| formula | symmetry | theory | result |
|---|---|---|---|
| rhombohedral Nb$_{2}$Ru$_{3}$Ge$_{2}$ | R3m | r2SCAN with spin–orbit coupling | hole-band spin splitting 0.00 meV; spin-splitting parameter α of the valence band 0.06 eV Å; conduction-band spin splitting 0.00 meV; conduction-band spin-splitting coefficient α 0.05 eV Å |
| tetragonal Na$_{2}$CaBiH | P4/mmm | r2SCAN with spin–orbit coupling | hole-band spin splitting 0.00 meV; spin-splitting parameter α of the valence band 0.00 eV Å; conduction-band spin splitting 0.00 meV; conduction-band spin-splitting coefficient α 0.00 eV Å |
| rhombohedral ZnInGaO$_{4}$ | R3m | r2SCAN with spin–orbit coupling | hole-band spin splitting 0.00 meV; conduction-band spin splitting 0.00 meV |
| RhBr3 | P-31c | r2SCAN with spin–orbit coupling | hole-band spin splitting 0.00 meV; spin-splitting parameter α of the valence band 0.00 eV Å; conduction-band spin splitting 0.00 meV; conduction-band spin-splitting coefficient α 0.00 eV Å |